Computed values

* gas-phase reaction GaMe2(hmds) → GaMe2 + hmds, hmds: bis(trimethylsilyl)amido: a collision-limit estimate on ωB97M-V//PBE0-D3(BJ) (remark: not checked against measurements) log10 of the upper limit to the high-pressure-limit rate constant (s⁻¹) at 200 °C -23.7, log10 of the upper limit to the high-pressure-limit rate constant (s⁻¹) at 300 °C -16.0, log10 of the upper limit to the high-pressure-limit rate constant (s⁻¹) at 400 °C -10.6